Calculated properties

Zn2HgTe3 (space group I212121) by HSE06 (remark: doubtful: it includes the strain energy of another functional's geometry) -> formation energy referenced to the P6422 phases of ZnTe and HgTe 10.73 meV/atom